{"compound": "SrZrAl₈", "space_group": "C2/m", "method": "r²SCAN", "Sr-site bond length averaged over the 20 nearest neighbours [angstrom]": 3.657}